amorphous ternary oxide containing indium and gallium in a mole ratio of 2 to 1, O atom (neighbours Ga at 1.83 Å (which has 4 O), In at 2.14 Å (7 O), In at 2.33 Å (5 O); H at 2.24 Å; 2.24 Å from the defect) at an O vacancy holding one H (charge -1; as H on metal; the missing O was bonded to 2 In and 1 Ga; nearest metals Ga at 1.6 Å, In at 1.9 Å, In at 2.4 Å, In at 3.1 Å and Ga at 3.1 Å)
functional: r2SCAN
remark: not checked against measurements; a learned potential made the glass; metals trap two of the electrons, and in HSE06 such forms are almost never as stable as charge +1; without the cell's charged background, about 0.2 eV higher per unit of positive charge; with the core hole its sign may differ
initial-state oxygen 1s core-electron binding energy minus its mean value in the film without defects: -0.04 eV
O 1s BE shift (initial state only, same atom, defective minus pristine): -0.67 eV

amorphous ternary oxide containing indium and gallium in a mole ratio of 1 to 5, O atom (bonded to 2 In and 2 Ga; 3.27 Å from the defect) at an O vacancy holding one H (charge -1; as H on metal; the missing O was bonded to 3 Ga; nearest metals Ga at 1.7 Å, Ga at 1.8 Å, Ga at 2.2 Å, In at 3.2 Å and Ga at 3.4 Å)
functional: r2SCAN
remark: not checked against measurements; a learned potential made the glass; metals trap two of the electrons, and in HSE06 such forms are almost never as stable as charge +1; without the cell's charged background, about 0.2 eV higher per unit of positive charge; with the core hole its sign may differ
initial-state oxygen 1s core-electron binding energy minus its mean value in the film without defects: 0.26 eV
O 1s BE shift (initial state only, same atom, defective minus pristine): 0.46 eV

amorphous ternary oxide containing indium and zinc in a mole ratio of 1 to 5, O atom (bonded to 4 Zn; 3.44 Å from the defect) at interstitial H (charge -1; as a hydroxyl; nearest metals Zn at 2.4 Å, Zn at 2.5 Å, Zn at 2.7 Å, Zn at 2.8 Å and Zn at 2.8 Å)
functional: r2SCAN
remark: not checked against measurements; a learned potential made the glass; it may ionize in a larger cell; metals trap two of the electrons, and in HSE06 such forms are almost never as stable as charge +1; without the cell's charged background, about 0.2 eV higher per unit of positive charge; with the core hole its sign may differ
initial-state oxygen 1s core-electron binding energy minus its mean value in the film without defects: 0.06 eV
O 1s BE shift (initial state only, same atom, defective minus pristine): 0.02 eV

amorphous ternary oxide containing indium and zinc in a mole ratio of 2 to 1, O atom (bonded to 2 In and 1 Zn; 2.39 Å from the defect) at an O vacancy (charge 0; the missing O was bonded to 3 In and 1 Zn; nearest metals Zn at 1.8 Å, In at 1.8 Å, In at 2.5 Å, In at 2.7 Å and Zn at 3.8 Å)
functional: r2SCAN
remark: not checked against measurements; a learned potential made the glass; with the core hole its sign may differ
initial-state oxygen 1s core-electron binding energy minus its mean value in the film without defects: 0.06 eV
O 1s BE shift (initial state only, same atom, defective minus pristine): 0.20 eV

amorphous ternary oxide containing gallium and zinc in a mole ratio of 1 to 5, O atom (bonded to 1 Ga and 3 Zn; 3.46 Å from the defect) at an O vacancy with one H 2.3 Å away (charge -1; as H on metal; the missing O was bonded to 2 Ga and 1 Zn; the metals nearest to the vacant site are Ga at 1.6 Å, Ga at 1.8 Å, Zn at 2.5 Å, Zn at 2.9 Å and Zn at 3.3 Å)
functional: r2SCAN
remark: not checked against measurements; a learned potential made the glass; metals trap two of the electrons, and in HSE06 such forms are almost never as stable as charge +1; without the cell's charged background, about 0.2 eV higher per unit of positive charge; with the core hole its sign may differ
initial-state oxygen 1s core-electron binding energy minus its mean value in the film without defects: 0.07 eV
O 1s BE shift (initial state only, same atom, defective minus pristine): -0.17 eV

a-InGaZnO (In:Ga:Zn = 1:4:1), O atom (bonded to 1 In, 2 Ga and 1 Zn; 3.83 Å from the defect) at an O vacancy holding two H (charge +2; as one H on metal and a hydroxyl; the missing O was bonded to 1 In, 1 Ga and 1 Zn; nearest metals Ga at 2.1 Å, Zn at 2.2 Å, In at 2.7 Å, Ga at 2.8 Å and Zn at 3.1 Å)
functional: r2SCAN
remark: not checked against measurements; a learned potential made the glass; without the cell's charged background, about 0.2 eV higher per unit of positive charge; with the core hole its sign may differ
initial-state oxygen 1s core-electron binding energy minus its mean value in the film without defects: 0.12 eV
O 1s BE shift (initial state only, same atom, defective minus pristine): 0.01 eV

amorphous ternary oxide containing gallium and zinc in a mole ratio of 2 to 1, O atom (bonded to 2 Ga and 1 Zn; 3.21 Å from the defect) at an O vacancy (charge 0; the missing O was bonded to 3 Ga; nearest metals Ga at 1.3 Å, Ga at 1.8 Å, Ga at 2.9 Å, Zn at 3.4 Å and Ga at 3.5 Å)
functional: r2SCAN
remark: not checked against measurements; a learned potential made the glass; includes a lasting rearrangement of the glass; with the core hole its sign may differ
initial-state oxygen 1s core-electron binding energy minus its mean value in the film without defects: 0.15 eV
O 1s BE shift (initial state only, same atom, defective minus pristine): 0.35 eV

amorphous ternary oxide containing gallium and zinc in a mole ratio of 5 to 1, O atom (bonded to 3 Ga; 3.75 Å from the defect) at an O vacancy with one H 2.2 Å away (charge -1; as H on metal; the missing O was bonded to 2 Ga and 1 Zn; the metals nearest to the vacant site are Ga at 1.6 Å, Ga at 1.7 Å, Zn at 2.4 Å, Ga at 3.0 Å and Ga at 3.1 Å)
functional: r2SCAN
remark: not checked against measurements; a learned potential made the glass; metals trap two of the electrons; without the cell's charged background, about 0.2 eV higher per unit of positive charge; with the core hole its sign may differ
initial-state oxygen 1s core-electron binding energy minus its mean value in the film without defects: 0.45 eV
O 1s BE shift (initial state only, same atom, defective minus pristine): -0.14 eV